## zincblende SnC
WC results
remark: doubtful: it includes the strain energy of another functional's geometry
ΔHf: 0.81 eV/atom

## HfSSe in P3m1
HSE06@PBE results
theoretical maximum gap around the Fermi energy: 0.933 eV
theoretical HOMO-LUMO energy gap ΔEHL: 0.933 eV

## alpha-PbO2-type GeO2 in Pbcn, (100) surface, 6.5 Å film
MACE-MPA-0 (machine-learned potential) results
E_surf: 1.43 J m⁻²

## MnSiO4 in Cmmm, neutral Si vacancy, 36-atom cell
LDA results
net spin magnetization integrated over the cell: 0.000 Bohr magnetons
maximum spin magnetic moment on a single atom: 2.255 Bohr magnetons

## Mn6FeCu in Pm-3, neutral Cu vacancy, 32-atom cell
PBE results
remark: doubtful
avg. 1NN radial relaxation around the defect (+ outward, − inward): -0.082 angstrom
maximum change in position of a host atom: 0.082 angstrom

## (110) TiGeSi surface in F222, 6.3 Å film
PBE results
work function φ: 4.53 eV

## rock-salt InN in Fm-3m, (001) surface, 18.6 Å film
WC results
D(E) averaged from about 0.2 eV below to about 0.2 eV above EF: 0.164 states/eV per atom

## (11-20) wurtzite SiC surface, 6.2 Å film, hydrogen-capped
PBEsol results
ionization potential (IP): 5.28 eV

## (110) SC16 GaAs surface, 7.3 Å film
HSE06 results
remark: doubtful: the cells may differ in a second way, such as a distortion that only some of them made, so their differences needn't come from the stated change
ionization potential (IP): 5.14 eV
measured: GaAs (F-43m): ionisation energy = 5.4 eV (single crystal, (110) face, cleaved surface, photoelectric yield spectra)

## Na2LiN3C3O3 in Cm, P dopant on a N site (site 1 of 2), 1 in 9
PBE results
lattice parameter a: 6.420 angstrom
b lattice parameter: 11.00 angstrom
c-axis length: 5.576 angstrom
average distance from the dopant site to its nearest neighbor: 1.605 angstrom
volume change per atom: 5.260 %

## ZrTiNbN3 in I4mm
PBE results
D(E) averaged from about 0.4 eV below to about 0.4 eV above EF: 0.407 states/eV per atom

## ordered Ga0.8Al0.2As in R3m, neutral As vacancy (site 2 of 5), 30-atom cell, from the pure elements
MS2 results
remark: doubtful: it includes the strain energy of another functional's geometry
E_form: 3.68 eV